Calculated properties

According to transition-state theory on HSE06-D3(BJ)//r2SCAN+rVV10, the etch step (*O)3SiF + H(g) → (*O)2SiHF + *O• (H• breaking the Si-O back bond, from the Si side) on F-covered amorphous SiO2 (4.1 F atoms/nm²) (initial bond lengths at one Si site: Si–F 1.56 Å, Si–O 1.61, 1.62, 1.63 Å, cell area 1.45 nm²) (remark: this method missed its lab check on barriers; one patch of a glass that a learned potential made; one site of one small amorphous model; semilocal DFT tends to lower or remove radicals' barriers; the surface is metastable, as it has a lower form) has a log10(rate/s⁻¹) per free site, from the gas at 1 Torr and 25 °C of -40.0, a log10(rate/s⁻¹) per free site, from the gas at 1 Torr and 250 °C of -20.6 and a log10(rate/s⁻¹) per free site, from the gas at 1 Torr and 600 °C of -10.3.